oxygen (space group P4$_2$/mnm, #136), 4.5 GPa by rVV10 -> computed band gap 0.00 eV
TaMoN (space group P4/nmm, #129), 3 GPa by r²SCAN -> change in volume -0.922 %
SiGeC$_2$ (space group P3m1, #156), 8 GPa by HSE -> computed smallest direct gap 4.300 eV, hole mass (harmonic mean over directions) 0.564 m_e
L12 uranium trialuminide by HSE (remark: not the ground state; doubtful; without LO-TO splitting) -> top optical phonon 266 cm⁻¹
Nb6Cr5Ni (space group Immm), on the lattice of Nb6Mo5Ni by DFT-LDA -> density of states within about 0.4 eV of the Fermi level 1.125 states/eV per atom
Ti$_6$InBi (space group Pm$\bar{3}$, #200) by r²SCAN -> volume 18.3 Å³ per atom
ullmannite-type IrBiS, -1.2% uniaxial deformation along [001] by HSE -> computed smallest direct gap 1.784 eV, energy relative to the unstrained cell 2.336 meV/atom, uniaxial stress, positive in tension -3.237 GPa
Bi$_4$SSe$_3$Te$_2$ (space group R3m, #160) by r2SCAN+rVV10 -> mean electron mass 0.16 electron masses
silicon tetrachloride (space group I$\bar{4}$3m, #217), 1.5 GPa by rev-vdW-DF2 -> hole mass (harmonic mean over directions) 1.532 m_e, median energy of the optical transitions 9.764 eV
iodine trichloride (space group P$\bar{1}$, #2), 1.5 GPa by Hartree-Fock -> computed band gap 9.58 eV
LuScSi$_2$ (space group Amm2, #38) by DFT-LDA (remark: doubtful: it includes the strain energy of another functional's geometry) -> energy of formation -0.88 eV per atom
Sr$_3$SnSe (space group Pm$\bar{3}$m, #221) by optB86b-vdW -> longitudinal speed of sound in a polycrystal 3.743 km/s, transverse speed of sound in a polycrystal 2.193 km/s, elastic Debye temperature 214.6 K
HfZr2Pd4As4 (space group Pm) by DFT-LDA -> volume 17.3 Å³ per atom
SiSn (space group F-43m) by r²SCAN -> volume 27.2 Å³ per atom
Co$_4$P$_4$Se$_3$S (space group R3, #146) by evGW0@PBEsol -> computed smallest direct gap 1.550 eV
CsRbLi$_2$Te$_2$ (space group P4mm, #99) by r²SCAN -> hole mass (harmonic mean over directions) 0.804 m_e, shear modulus (Hill average) 9.43 GPa, Young's modulus (Hill average) 23.97 GPa, elastic constant C11 34.56 GPa, elastic constant C12 8.61 GPa